## tetragonal TaRu5Al4 (No. 123)
DFT (PBEsol) results
remark: without LO-TO splitting
ω_max(Γ): 360 cm⁻¹

## trigonal PdNi2InSb (No. 156), at 10 GPa
MACE-MPA-0 (machine-learned potential) results
remark: without LO-TO splitting
ω_max(Γ): 281 cm⁻¹

## cubic TaIrSi (No. 216), -4.5% uniaxial strain along [111]
DFT (PBEsol) results
remark: without LO-TO splitting
ω_max(Γ): 327 cm⁻¹

## tetragonal Zr3In2Al (No. 123)
PET-OMat-S (machine-learned potential) results
remark: without LO-TO splitting
ω_max(Γ): 296 cm⁻¹

## orthorhombic In4AlP4Sb (No. 44), +1.5% uniaxial strain along [010], other dimensions held
PET-OMAD-S (machine-learned potential) results
remark: without LO-TO splitting
ω_max(Γ): 382 cm⁻¹

## BaPbF4 (P4/mmm)
PBEsol+D3 results
remark: without LO-TO splitting
ω_max(Γ): 340 cm⁻¹

## tetragonal RbYF4 (No. 123)
DFT (PBEsol) results
remark: without LO-TO splitting
ω_max(Γ): 410 cm⁻¹

## HfTa2Nb2 (C2/m)
PET-OMAD-S (machine-learned potential) results
remark: without LO-TO splitting
ω_max(Γ): 161 cm⁻¹

## CdSbO2F (P21/m), +1% biaxial strain in the (100) plane
SevenNet-l3i5+D3(BJ) (machine-learned potential) results
remark: without LO-TO splitting
ω_max(Γ): 631 cm⁻¹

## orthorhombic IrPt2Cu (No. 47)
DFT-LDA results
remark: without LO-TO splitting
ω_max(Γ): 220 cm⁻¹

## InGa4Al3N8 (R3m)
DFT (PBEsol) results
remark: without LO-TO splitting
ω_max(Γ): 800 cm⁻¹

## rhombohedral RbIBr2 (No. 166)
PBEsol+D4 results
remark: without LO-TO splitting
ω_max(Γ): 171 cm⁻¹

## VW3 (P4/mmm)
MACE-MPA-0 (machine-learned potential) results
remark: without LO-TO splitting
ω_max(Γ): 268 cm⁻¹

## tetragonal Hf2FeRh (No. 123)
DFT (r2SCAN) results
remark: without LO-TO splitting
ω_max(Γ): 211 cm⁻¹

## orthorhombic Cu2SbTe (No. 38)
DFT (PBEsol) results
remark: without LO-TO splitting
ω_max(Γ): 231 cm⁻¹

## GaNbO4 (I-4m2)
DFT (PBEsol) results
remark: without LO-TO splitting
ω_max(Γ): 668 cm⁻¹